Task: estimate the scalar-relativistic CCSD(T) result for an isolated pair of neutral Zn and Ba atoms (lowest electronic state found, classical scattering by the repulsive part of the potential, by centre-of-mass energy) (remark: not checked against measurements).
Answer: diffusion cross section at 100 eV 4.68 Å², diffusion cross section at 300 eV 2.91 Å², diffusion cross section at 1000 eV 1.64 Å² and diffusion cross section at 3000 eV 0.864 Å²

Q: What does HSE06-D3(BJ) on r2SCAN+rVV10 geometries give for one molecule of H2S on freestanding holey graphene with one carbon hexagon removed and the 6 C atoms bordering the hole exchanged for N (remark: r2SCAN+rVV10 missed its lab check on the few such cases measured; the molecule can also react with the sheet)?
A: The adsorption energy (in its physisorption well on the way in, negative if bound) is -0.460 eV and the adsorption energy (in its physisorption well on the way out, negative if bound) is -0.410 eV.

Task: estimate the PBE0-D3(BJ)/SMD//B3LYP-D4 result for the transformation of S(O)2(OH)(OOH) plus GeH2(GeH3)2 into H2SO4 plus GeH(OH)(GeH3)2 under aqueous conditions (pure water as a continuum only, non-dissociated solutes at 1 mol/L) (remark: checked against only a few measurements).
Answer: Gibbs free energy of reaction at 25 °C -368.8 kJ/mol

Task: estimate the r2SCAN meta-GGA result for Cu on Si's site in 3C-SiC in F-43m (in its lowest form at each charge) (remark: the spin is unsure; not checked against measurements).
Answer: relaxation volume at charge -1, Fermi level at the top of the valence band 3.6 Å^3, relaxation volume for q = -1, EF at the CBM 4.0 Å^3, ∂E^f/∂ε_biax, (001) plane, tensile ε > 0, q = -1, EF = VBM -68 meV/%, minimum ∂E_form/∂ε over orientations, uniaxial tension along [110] with lateral relaxation, charge state -1, Fermi level at Ev -48 meV/% and maximum strain derivative of the defect formation energy over orientations, uniaxial tension along [110], charge state -1, Fermi level at the VBM -24 meV/%

Q: What does r2SCAN meta-GGA give for the Σ17(530)[001] STGB in fcc Rh?
A: The shortest Rh–Rh interatomic distance is 2.40 Å.

Task: estimate the scalar-relativistic r2SCAN result for a single gas-phase pair of neutral V and Ba atoms (spin treatment: unrestricted, state: lowest found) (remark: spin-contaminated, so the true ground state's may differ).
Answer: N↑ − N↓ at 2.2 Å separation 5 and N↑ − N↓ at 2.4 Å separation 5

Task: estimate the GGA-PBEsol result for the band of the symmetric N-H stretch of NH2 bonded to Hf (one mode per cell) at the reacting site after the step O-HfCl3* + NH3 → O-HfCl2(NH2)* + HCl (earlier: HfCl4 binds at O-H and loses Cl as HCl) on OH-terminated α-cristobalite SiO2(101) with 4.9 single Si-OH groups per nm² (supercell cross-section 1.6 nm²) (remark: the product may have lower forms).
Answer: average bond length for the stretching mode 1.025 Å

Task: estimate the r2SCAN+rVV10 result for wurtzite Al0.75Sc0.25N with B on 8.33% of the cation sites ((0001) film at +1% biaxial strain, one quasi-random Al32Sc12B4N48 cell, uniform polarization reversal through the layered hexagonal structure).
Answer: Psp (half the switching charge along c) 116.1 μC cm⁻², mean anion–cation relative displacement 1.058 Å and effective charge per anion over the polarisation reversal path -3.05 e

Q: What does PBEsol ΔSCF on r2SCAN+rVV10 geometries give for an O atom (bonded to C, and to Hf of the surface) of intact adsorbed CF3COOH on monoclinic HfO2(-111) hydroxylated to 2.3 bridged and 2.3 terminal OH groups/nm² (coverage = 0.76/nm2) (remark: its lab check passed, but had no case like this; at best metastable, as a reacted form is lower; a bond of the surface opens)?
A: The O 1s core-electron binding energy (CEBE) from the adsorbate-free substrate's vacuum level on a scale anchored to one measured line is 536.37 eV and the XPS chemical shift of O 1s from the substrate component is 1.02 eV.

Task: estimate the HSE06 hybrid DFT result for the tetragonal polymorph of ZrO2 (P42/nmc) with silicon replacing 18.8% of the host cations (cell and ions relaxed to zero stress, single Zr26Si6O64 SQS cell) (remark: not checked against measurements; the tetragonal cell is distorted, and is tetragonal only on average).
Answer: calculated band gap (counting any defect levels) 5.33 eV

Task: estimate the ωB97M-V//ωB97X-D3(BJ) result for gaseous AlH(OSiH3)⁻ (anion of: hydrido(siloxo)aluminium).
Answer: multiplicity of the most stable spin state 1

Task: estimate the PBE0-D3(BJ) on r2SCAN+rVV10 geometries result for the reaction Si-O + H2O → Si-OH + H-O of one molecule with one Si-O bond in Si4O5N2 with an amorphous structure (for one reaction site picked to give a low-energy product, where O joining 2 Si at 91° is displaced from Si bonded to 3 O and 1 N, breaking a 1.67 Å bond) (remark: the same calculation in r2SCAN+rVV10 missed its lab check on reaction energies; a learned potential made the glass).
Answer: E(product) − E(empty glass) − E(free molecule) -1.15 eV

Task: estimate the r2SCAN+rVV10 result for the reaction pyridine → C5H4N* + H* (by C-H scission) on amorphous MoO3 with 4.1 OH per nm² (a model of molybdenum's native oxide) (1.46 nm² cell) (remark: not checked against measurements; one patch of a glass that a learned potential made).
Answer: ΔE, separated reactants → adsorbed products -1.05 eV

Q: What does HSE06 on r2SCAN geometries give for an O atom (bonded to 1 In and 3 Zn; 2.43 Å from the defect) at an O vacancy holding one H (charge +1; as H on metal; the missing O was bonded to 3 In; nearest metals In at 2.0 Å, In at 2.5 Å, Zn at 2.8 Å, In at 2.9 Å and In at 3.3 Å) in amorphous phase of In-Ga-Zn-O with 4:2:3 cation stoichiometry (remark: such values missed their lab check; a learned potential made the glass)?
A: The ¹⁷O NMR quadrupolar coupling parameter C_Q is 3.52 MHz.

Task: estimate the ωB97M-V//ωB97X-D3(BJ) result for the gas-phase dissociation BH2(OMe)⁺ → BH(OMe)⁺ + H (remark: not checked against measurements).
Answer: dissociation energy (T = 0 K) 0.40 eV

Task: estimate the r2SCAN+rVV10 result for the reaction C6H11O* + H2O → C6H12O + OH* at a full inhibitor layer of 3-hexyne (bound by hexyne + H* → C6H11*; 3.0 per nm²) on hydroxylated monoclinic ZrO2(-111) facet bearing 4.5 bridging OH groups per square nanometer (simulation cell cross-section 1.33 nm²) (remark: this method missed its lab check on layers' densities and losses).
Answer: ΔE, separated reactants → adsorbed products -0.23 eV, ΔE, separated reactants → separated products 0.74 eV, reaction energy from the separated reactants to the separated products, with the surface annealed 0.54 eV and by-product desorption energy 0.97 eV